First-principles data

HSE12+SOC gives Ti<sub>2</sub>TaAl<sub>3</sub> (P2/m) a density of states within about 0.2 eV of the Fermi level of 0.444 states/eV per atom.
vdW-DF-cx gives TiPdAu (I4mm) an energy of formation of -0.63 eV/atom.
DFT (LDA) predicts that LiO<sub>8</sub> (Cm) (at 6 GPa) has a density of states within about 0.2 eV of the Fermi level of 0.222 states/eV per atom.
DFT-HSE06 gives Ti4Al3Ag (I4/mmm) a density of states within about 0.4 eV of the Fermi level of 0.677 states/eV per atom, a highest zone-centre vibration of the computed cell of 321.6 cm⁻¹ and an energy of mixing from TiAl and TiAg in the P4/mmm structure of -11.85 meV/atom.
DFT-HSE06 gives YRh3Ga2 (P6/mmm) a shear modulus (Hill average) of 87.98 GPa, a Young's modulus (Hill average) of 223.4 GPa, an elastic constant C11 of 260.8 GPa, an elastic constant C12 of 85.10 GPa, an elastic constant C13 of 111.7 GPa and an elastic constant C33 of 330.4 GPa.
OFR2 gives YOsGe3 (I4mm) a volume of 19.0 Å³/atom.
DFT-r2SCAN predicts that alpha-stannous sulfide (at 1.5 GPa) has a longest distance from Sn to its first shell of neighbours of 2.640 Å and a change in volume of -5.067 %.
DFT-HSE06 gives Ti<sub>2</sub>AlC MAX phase a density of states within about 0.2 eV of the Fermi level of 0.243 states/eV per atom.
WC predicts that CuNiP (F-43m) has a density of states within about 0.2 eV of the Fermi level of 0.564 states/eV per atom, a mean Fermi velocity of 6.525 10⁵ m/s, an elastic constant C11 of 244.3 GPa and an elastic constant C12 of 145.1 GPa.
DFT-HSE06 gives MoSnO<sub>4</sub> (P2<sub>1</sub>3) a calculated band gap of 3.96 eV.
r2SCAN+rVV10 gives SiPtO<sub>4</sub> (I4<sub>1</sub>md) a hole mass (harmonic mean over directions) of 1.612 m_e.
DFT-HSE06 gives Ag<sub>5</sub>Cu (Pmmm) a lowest optical phonon at the zone centre (negative if imaginary) of 40.25 cm⁻¹.